Relaxed structures from a DFT study of Hf on Fe's site in Fe (Im-3m)

They can include metastable forms and reference structures, such as a clean host or a free molecule. Learned potentials proposed many of the starting structures, and made any amorphous part.

A periodic cell (Fe127Hf, net moment 281.3 μB), relaxed in RPBE:
128
Lattice="0 11.4422 0 11.4422 0 0 0 0 -11.4422" pbc="T T T"
Fe 1.489 1.489 -10.071
Fe 9.953 1.489 -10.071
Fe 1.489 9.953 -10.071
Fe 9.953 9.953 -10.071
Fe 4.299 1.435 -10.017
Fe 7.143 1.435 -10.017
Fe 1.435 4.299 -10.017
Fe 4.297 4.297 -10.015
Fe 7.146 4.297 -10.015
Fe 10.007 4.299 -10.017
Fe 1.435 7.143 -10.017
Fe 4.297 7.146 -10.015
Fe 7.146 7.146 -10.015
Fe 10.007 7.143 -10.017
Fe 4.299 10.007 -10.017
Fe 7.143 10.007 -10.017
Hf 0 0 -8.582
Fe 2.883 0 -8.582
Fe 5.721 0 -8.582
Fe 8.559 0 -8.582
Fe 0 2.883 -8.582
Fe 2.874 2.874 -8.582
Fe 5.721 2.866 -8.582
Fe 8.568 2.874 -8.582
Fe 0 5.721 -8.582
Fe 2.866 5.721 -8.582
Fe 5.721 5.721 -8.582
Fe 8.576 5.721 -8.582
Fe 0 8.559 -8.582
Fe 2.874 8.568 -8.582
Fe 5.721 8.576 -8.582
Fe 8.568 8.568 -8.582
Fe 4.299 1.435 -7.146
Fe 7.143 1.435 -7.146
Fe 1.489 1.489 -7.093
Fe 9.953 1.489 -7.093
Fe 1.435 4.299 -7.146
Fe 4.297 4.297 -7.149
Fe 7.146 4.297 -7.149
Fe 10.007 4.299 -7.146
Fe 1.435 7.143 -7.146
Fe 4.297 7.146 -7.149
Fe 7.146 7.146 -7.149
Fe 10.007 7.143 -7.146
Fe 1.489 9.953 -7.093
Fe 4.299 10.007 -7.146
Fe 7.143 10.007 -7.146
Fe 9.953 9.953 -7.093
Fe 0 0 -5.699
Fe 2.874 0 -5.707
Fe 5.721 0 -5.716
Fe 8.568 0 -5.707
Fe 0 2.874 -5.707
Fe 2.882 2.882 -5.7
Fe 5.721 2.867 -5.715
Fe 8.56 2.882 -5.7
Fe 0 5.721 -5.716
Fe 2.867 5.721 -5.715
Fe 5.721 5.721 -5.72
Fe 8.576 5.721 -5.715
Fe 0 8.568 -5.707
Fe 2.882 8.56 -5.7
Fe 5.721 8.576 -5.715
Fe 8.56 8.56 -5.7
Fe 1.435 1.435 -4.282
Fe 4.297 1.433 -4.285
Fe 7.146 1.433 -4.285
Fe 10.007 1.435 -4.282
Fe 1.433 4.297 -4.285
Fe 4.301 4.301 -4.281
Fe 7.142 4.301 -4.281
Fe 10.009 4.297 -4.285
Fe 1.433 7.146 -4.285
Fe 4.301 7.142 -4.281
Fe 7.142 7.142 -4.281
Fe 10.009 7.146 -4.285
Fe 1.435 10.007 -4.282
Fe 4.297 10.009 -4.285
Fe 7.146 10.009 -4.285
Fe 10.007 10.007 -4.282
Fe 0 0 -2.861
Fe 2.866 0 -2.861
Fe 5.721 0 -2.861
Fe 8.576 0 -2.861
Fe 0 2.866 -2.861
Fe 2.867 2.867 -2.861
Fe 5.721 2.862 -2.861
Fe 8.576 2.867 -2.861
Fe 0 5.721 -2.861
Fe 2.862 5.721 -2.861
Fe 5.721 5.721 -2.861
Fe 8.581 5.721 -2.861
Fe 0 8.576 -2.861
Fe 2.867 8.576 -2.861
Fe 5.721 8.581 -2.861
Fe 8.576 8.576 -2.861
Fe 1.435 1.435 -1.439
Fe 4.297 1.433 -1.436
Fe 7.146 1.433 -1.436
Fe 10.007 1.435 -1.439
Fe 1.433 4.297 -1.436
Fe 4.301 4.301 -1.44
Fe 7.142 4.301 -1.44
Fe 10.009 4.297 -1.436
Fe 1.433 7.146 -1.436
Fe 4.301 7.142 -1.44
Fe 7.142 7.142 -1.44
Fe 10.009 7.146 -1.436
Fe 1.435 10.007 -1.439
Fe 4.297 10.009 -1.436
Fe 7.146 10.009 -1.436
Fe 10.007 10.007 -1.439
Fe 0 0 -0.023
Fe 2.874 0 -0.014
Fe 5.721 0 -0.005
Fe 8.568 0 -0.014
Fe 0 2.874 -0.014
Fe 2.882 2.882 -0.021
Fe 5.721 2.867 -0.006
Fe 8.56 2.882 -0.021
Fe 0 5.721 -0.005
Fe 2.867 5.721 -0.006
Fe 5.721 5.721 -0.001
Fe 8.576 5.721 -0.006
Fe 0 8.568 -0.014
Fe 2.882 8.56 -0.021
Fe 5.721 8.576 -0.006
Fe 8.56 8.56 -0.021

A periodic cell (Fe127Hf, net moment 264.4 μB), relaxed in PBEsol:
128
Lattice="0 11.1466 0 11.1466 0 0 0 0 -11.1466" pbc="T T T"
Fe 1.449 1.449 -9.809
Fe 4.188 1.398 -9.758
Fe 6.959 1.398 -9.758
Fe 9.697 1.449 -9.809
Fe 1.398 4.188 -9.758
Fe 4.185 4.185 -9.756
Fe 6.962 4.185 -9.756
Fe 9.748 4.188 -9.758
Fe 1.398 6.959 -9.758
Fe 4.185 6.962 -9.756
Fe 6.962 6.962 -9.756
Fe 9.748 6.959 -9.758
Fe 1.449 9.697 -9.809
Fe 4.188 9.748 -9.758
Fe 6.959 9.748 -9.758
Fe 9.697 9.697 -9.809
Hf 0 0 -8.36
Fe 2.815 0 -8.36
Fe 5.573 0 -8.36
Fe 8.332 0 -8.36
Fe 0 2.815 -8.36
Fe 2.8 2.8 -8.36
Fe 5.573 2.79 -8.36
Fe 8.347 2.8 -8.36
Fe 0 5.573 -8.36
Fe 2.79 5.573 -8.36
Fe 5.573 5.573 -8.36
Fe 8.357 5.573 -8.36
Fe 0 8.332 -8.36
Fe 2.8 8.347 -8.36
Fe 8.347 8.347 -8.36
Fe 5.573 8.357 -8.36
Fe 4.188 1.398 -6.962
Fe 6.959 1.398 -6.962
Fe 1.398 4.188 -6.962
Fe 4.185 4.185 -6.964
Fe 6.962 4.185 -6.964
Fe 9.748 4.188 -6.962
Fe 1.398 6.959 -6.962
Fe 4.185 6.962 -6.964
Fe 6.962 6.962 -6.964
Fe 9.748 6.959 -6.962
Fe 4.188 9.748 -6.962
Fe 6.959 9.748 -6.962
Fe 1.449 1.449 -6.911
Fe 9.697 1.449 -6.911
Fe 1.449 9.697 -6.911
Fe 9.697 9.697 -6.911
Fe 2.8 0 -5.56
Fe 5.573 0 -5.57
Fe 8.347 0 -5.56
Fe 0 2.8 -5.56
Fe 2.806 2.806 -5.554
Fe 5.573 2.792 -5.568
Fe 8.341 2.806 -5.554
Fe 0 5.573 -5.57
Fe 2.792 5.573 -5.568
Fe 5.573 5.573 -5.571
Fe 8.355 5.573 -5.568
Fe 0 8.347 -5.56
Fe 2.806 8.341 -5.554
Fe 8.341 8.341 -5.554
Fe 5.573 8.355 -5.568
Fe 0 0 -5.545
Fe 1.398 1.398 -4.172
Fe 4.185 1.396 -4.175
Fe 6.962 1.396 -4.175
Fe 9.748 1.398 -4.172
Fe 1.396 4.185 -4.175
Fe 4.188 4.188 -4.172
Fe 6.959 4.188 -4.172
Fe 9.751 4.185 -4.175
Fe 1.396 6.962 -4.175
Fe 4.188 6.959 -4.172
Fe 6.959 6.959 -4.172
Fe 9.751 6.962 -4.175
Fe 1.398 9.748 -4.172
Fe 9.748 9.748 -4.172
Fe 4.185 9.751 -4.175
Fe 6.962 9.751 -4.175
Fe 0 0 -2.787
Fe 2.79 0 -2.787
Fe 5.573 0 -2.787
Fe 8.357 0 -2.787
Fe 0 2.79 -2.787
Fe 2.792 2.792 -2.787
Fe 5.573 2.789 -2.787
Fe 8.355 2.792 -2.787
Fe 0 5.573 -2.787
Fe 2.789 5.573 -2.787
Fe 5.573 5.573 -2.787
Fe 8.358 5.573 -2.787
Fe 0 8.357 -2.787
Fe 2.792 8.355 -2.787
Fe 5.573 8.358 -2.787
Fe 8.355 8.355 -2.787
Fe 1.398 1.398 -1.401
Fe 4.185 1.396 -1.398
Fe 6.962 1.396 -1.398
Fe 9.748 1.398 -1.401
Fe 1.396 4.185 -1.398
Fe 4.188 4.188 -1.401
Fe 6.959 4.188 -1.401
Fe 9.751 4.185 -1.398
Fe 1.396 6.962 -1.398
Fe 4.188 6.959 -1.401
Fe 6.959 6.959 -1.401
Fe 9.751 6.962 -1.398
Fe 1.398 9.748 -1.401
Fe 9.748 9.748 -1.401
Fe 4.185 9.751 -1.398
Fe 6.962 9.751 -1.398
Fe 0 0 -0.028
Fe 2.8 0 -0.013
Fe 5.573 0 -0.003
Fe 8.347 0 -0.013
Fe 0 2.8 -0.013
Fe 2.806 2.806 -0.019
Fe 5.573 2.792 -0.005
Fe 8.341 2.806 -0.019
Fe 0 5.573 -0.003
Fe 2.792 5.573 -0.005
Fe 5.573 5.573 -0.002
Fe 8.355 5.573 -0.005
Fe 0 8.347 -0.013
Fe 2.806 8.341 -0.019
Fe 8.341 8.341 -0.019
Fe 5.573 8.355 -0.005
